{"formula": "Ag₂GeP₂", "sg": "I-42d", "xc": "r2SCAN", "interband onset [eV]": 1.53, "sunlight absorbed by an opaque piece [%]": 59, "daylight through a 10 nm film [%]": 26, "width of hyperbolic range [eV]": 0.00, "mean interband ε2 from 800 to 2500 nm": 0.58}
{"formula": "PdHoLaTe₃", "sg": "P2₁/m", "xc": "r²SCAN+rVV10", "interband onset [eV]": 0.40, "sunlight absorbed by an opaque piece [%]": 63, "daylight through a 10 nm film [%]": 32, "width of hyperbolic range [eV]": 0.00, "mean interband ε2 from 800 to 2500 nm": 2.8}
{"formula": "AuSbTeO6", "sg": "P-31c", "xc": "r2SCAN", "interband onset [eV]": 0.42, "sunlight absorbed by an opaque piece [%]": 86, "daylight through a 10 nm film [%]": 80, "width of hyperbolic range [eV]": 0.00, "mean interband ε2 from 800 to 2500 nm": 2.3}
{"formula": "CuCoZr₂Ge₂", "sg": "P3m1", "xc": "r2SCAN", "interband onset [eV]": 0.51, "sunlight absorbed by an opaque piece [%]": 48, "daylight through a 10 nm film [%]": 17, "width of hyperbolic range [eV]": 0.00, "mean interband ε2 from 800 to 2500 nm": 19}
{"formula": "GaSiP3", "sg": "Pnma", "xc": "r2SCAN", "interband onset [eV]": 1.22, "sunlight absorbed by an opaque piece [%]": 57, "daylight through a 10 nm film [%]": 26, "width of hyperbolic range [eV]": 0.00, "mean interband ε2 from 800 to 2500 nm": 1.0}
{"formula": "SnHfSe₄", "sg": "P2/m", "xc": "r²SCAN+rVV10", "interband onset [eV]": 0.82, "sunlight absorbed by an opaque piece [%]": 68, "daylight through a 10 nm film [%]": 47, "width of hyperbolic range [eV]": 0.00, "mean interband ε2 from 800 to 2500 nm": 2.3}
{"formula": "ordered In₀.₅Ga₀.₅S", "sg": "I4/mcm", "xc": "r2SCAN", "interband onset [eV]": 0.38, "sunlight absorbed by an opaque piece [%]": 70, "daylight through a 10 nm film [%]": 72, "width of hyperbolic range [eV]": 0.00, "mean interband ε2 from 800 to 2500 nm": 8.6}
{"formula": "CdAg₂GeO₄", "sg": "I-4", "xc": "r2SCAN", "interband onset [eV]": 1.96, "sunlight absorbed by an opaque piece [%]": 83, "daylight through a 10 nm film [%]": 83, "width of hyperbolic range [eV]": 0.00, "mean interband ε2 from 800 to 2500 nm": 0.26}
{"formula": "LaCrAs2", "sg": "R-3m", "xc": "r2SCAN", "interband onset [eV]": 0.52, "sunlight absorbed by an opaque piece [%]": 53, "daylight through a 10 nm film [%]": 27, "width of hyperbolic range [eV]": 0.00, "mean interband ε2 from 800 to 2500 nm": 15}
{"formula": "K2Ag2Te3", "sg": "Cmcm", "xc": "r²SCAN+rVV10", "interband onset [eV]": 0.41, "sunlight absorbed by an opaque piece [%]": 75, "daylight through a 10 nm film [%]": 67, "width of hyperbolic range [eV]": 0.00, "mean interband ε2 from 800 to 2500 nm": 2.7}
{"formula": "SnPtZr", "sg": "P6₃mc", "xc": "r2SCAN", "interband onset [eV]": 0.61, "sunlight absorbed by an opaque piece [%]": 50, "daylight through a 10 nm film [%]": 17, "width of hyperbolic range [eV]": 0.00, "mean interband ε2 from 800 to 2500 nm": 14}
{"formula": "Al₃GdC₃", "sg": "P6₃/mmc", "xc": "r2SCAN", "interband onset [eV]": 0.85, "sunlight absorbed by an opaque piece [%]": 69, "daylight through a 10 nm film [%]": 49, "width of hyperbolic range [eV]": 0.00, "mean interband ε2 from 800 to 2500 nm": 2.3}
{"formula": "SnNaSb", "sg": "P6₃mc", "xc": "r²SCAN+rVV10", "interband onset [eV]": 1.29, "sunlight absorbed by an opaque piece [%]": 58, "daylight through a 10 nm film [%]": 22, "width of hyperbolic range [eV]": 0.00, "mean interband ε2 from 800 to 2500 nm": 0.75}
{"formula": "TiH₂Se₂", "sg": "C2/m", "xc": "r²SCAN+rVV10", "interband onset [eV]": 0.45, "sunlight absorbed by an opaque piece [%]": 66, "daylight through a 10 nm film [%]": 70, "width of hyperbolic range [eV]": 0.03, "mean interband ε2 from 800 to 2500 nm": 9.9}
{"formula": "NiPdS4", "sg": "C2/c", "xc": "r²SCAN+rVV10", "interband onset [eV]": 0.41, "sunlight absorbed by an opaque piece [%]": 62, "daylight through a 10 nm film [%]": 44, "width of hyperbolic range [eV]": 0.00, "mean interband ε2 from 800 to 2500 nm": 12}
{"formula": "Sn₂SrP₂", "sg": "R-3m", "xc": "r²SCAN+rVV10", "interband onset [eV]": 0.40, "sunlight absorbed by an opaque piece [%]": 55, "daylight through a 10 nm film [%]": 28, "width of hyperbolic range [eV]": 0.00, "mean interband ε2 from 800 to 2500 nm": 7.1}
{"formula": "KCuTeSe3", "sg": "P21/m", "xc": "r²SCAN+rVV10", "interband onset [eV]": 0.65, "sunlight absorbed by an opaque piece [%]": 61, "daylight through a 10 nm film [%]": 29, "width of hyperbolic range [eV]": 0.08, "mean interband ε2 from 800 to 2500 nm": 3.6}
{"formula": "silver diphosphide (AgP₂)", "sg": "C2/m", "xc": "r2SCAN", "interband onset [eV]": 1.13, "sunlight absorbed by an opaque piece [%]": 55, "daylight through a 10 nm film [%]": 22, "width of hyperbolic range [eV]": 0.00, "mean interband ε2 from 800 to 2500 nm": 1.8}
{"formula": "HgPb₄Se₅", "sg": "I4/mmm", "xc": "r²SCAN+rVV10", "interband onset [eV]": 1.00, "sunlight absorbed by an opaque piece [%]": 50, "daylight through a 10 nm film [%]": 18, "width of hyperbolic range [eV]": 0.00, "mean interband ε2 from 800 to 2500 nm": 2.2}
{"formula": "Mo₂TeSeS₂", "sg": "P3m1", "xc": "r²SCAN+rVV10", "interband onset [eV]": 0.98, "sunlight absorbed by an opaque piece [%]": 60, "daylight through a 10 nm film [%]": 29, "width of hyperbolic range [eV]": 0.00, "mean interband ε2 from 800 to 2500 nm": 1.9}
{"formula": "HfThSr₂P₄", "sg": "P2/m", "xc": "r²SCAN+rVV10", "interband onset [eV]": 0.38, "sunlight absorbed by an opaque piece [%]": 63, "daylight through a 10 nm film [%]": 37, "width of hyperbolic range [eV]": 0.00, "mean interband ε2 from 800 to 2500 nm": 6.4}
{"formula": "Sc3In3TiS8", "sg": "R-3m", "xc": "r2SCAN", "interband onset [eV]": 0.76, "sunlight absorbed by an opaque piece [%]": 67, "daylight through a 10 nm film [%]": 55, "width of hyperbolic range [eV]": 0.00, "mean interband ε2 from 800 to 2500 nm": 2.9}
{"formula": "K2CoBr2Cl4", "sg": "C2/m", "xc": "r²SCAN+U+rVV10", "interband onset [eV]": 0.40, "sunlight absorbed by an opaque piece [%]": 78, "daylight through a 10 nm film [%]": 89, "width of hyperbolic range [eV]": 0.00, "mean interband ε2 from 800 to 2500 nm": 6.8}